| Formula | Space group | System | Method | Result | experiment |
|---|---|---|---|---|---|
| ordered Hf0.25Zr0.25Ti0.5Si2 | C222 | +1.2% shear strain between [100] and [001] | LAK | N(E) within ~0.4 eV of EF 0.307 states/eV per atom | - |
| Mo3ZrS8 | P-6m2 | - | r²SCAN+rVV10 | N(E) within ~0.4 eV of EF 0.135 states/eV per atom | - |
| Mo2VReS8 | P-6m2 | - | r²SCAN+rVV10 | N(E) within ~0.4 eV of EF 0.254 states/eV per atom; spin polarization near the Fermi level 15.06 %; maximum local spin moment 0.918 Bohr magnetons | - |
| gamma-dicobalt silicate | - | - | LDA | N(E) within ~0.4 eV of EF 0.602 states/eV per atom; spin polarization near the Fermi level -95.62 %; maximum local spin moment 2.556 Bohr magnetons | Co2SiO4 (olivine, Pnma): ordered moment = 3.3 μB (for Co, neutron diffraction) |